DFT results

Compound & Space group & Functional & Remark & Result \\
\hline
rhombohedral ZnGaAsS & R3m & DFT-HSE06 & - & lattice thermal conductivity κa at 300 K (Boltzmann transport, HSE06 hybrid functional) 20.15 W m⁻¹ K⁻¹; BTE-calculated LTC along the b axis at 300 K using HSE06 20.15 W m⁻¹ K⁻¹; lattice thermal conductivity along the c axis at 300 K (BTE, HSE06) 19.64 W m⁻¹ K⁻¹; Λ50 at 300 K (phonon BTE, HSE06) 200.5 nm; average isotopically pure lattice thermal conductivity at 300 K (BTE, HSE06) 20.53 W m⁻¹ K⁻¹; 4-phonon scattering normalised by total scattering for heat-transporting modes at 300 K (phonon Boltzmann equation, HSE06 hybrid DFT) 9.6 % \\
monoclinic Y4In2O & P21/m & DFT-HSE06 & without scattering by electrons; metallic, and in good metals electrons carry most of the heat; the lattice part leaves out scattering by electrons, so may be too high & lattice thermal conductivity κa at 300 K (Boltzmann transport, HSE06 hybrid functional) 2.16 W m⁻¹ K⁻¹; BTE-calculated LTC along the b axis at 300 K using HSE06 1.90 W m⁻¹ K⁻¹; lattice thermal conductivity along the c axis at 300 K (BTE, HSE06) 2.65 W m⁻¹ K⁻¹; average isotopically pure lattice thermal conductivity at 300 K (BTE, HSE06) 2.21 W m⁻¹ K⁻¹; lattice thermal conductivity (LTC) along the highest-LTC direction, HSE06-BTE, 300 K 2.65 W m⁻¹ K⁻¹ \\
orthorhombic K2CuP & Cmcm & DFT-HSE06 & - & lattice thermal conductivity κa at 300 K (Boltzmann transport, HSE06 hybrid functional) 1.57 W m⁻¹ K⁻¹; BTE-calculated LTC along the b axis at 300 K using HSE06 1.43 W m⁻¹ K⁻¹; lattice thermal conductivity along the c axis at 300 K (BTE, HSE06) 1.99 W m⁻¹ K⁻¹; Λ50 at 300 K (phonon BTE, HSE06) 8.2 nm; average isotopically pure lattice thermal conductivity at 300 K (BTE, HSE06) 1.67 W m⁻¹ K⁻¹; 4-phonon scattering normalised by total scattering for heat-transporting modes at 300 K (phonon Boltzmann equation, HSE06 hybrid DFT) 14.3 % \\
tetragonal BeAl2SiN4 & I-42m & DFT-HSE06 & - & lattice thermal conductivity κa at 300 K (Boltzmann transport, HSE06 hybrid functional) 107.74 W m⁻¹ K⁻¹; BTE-calculated LTC along the b axis at 300 K using HSE06 107.74 W m⁻¹ K⁻¹; lattice thermal conductivity along the c axis at 300 K (BTE, HSE06) 126.75 W m⁻¹ K⁻¹; Λ50 at 300 K (phonon BTE, HSE06) 135.3 nm; average isotopically pure lattice thermal conductivity at 300 K (BTE, HSE06) 115.27 W m⁻¹ K⁻¹; 4-phonon scattering normalised by total scattering for heat-transporting modes at 300 K (phonon Boltzmann equation, HSE06 hybrid DFT) 2.3 % \\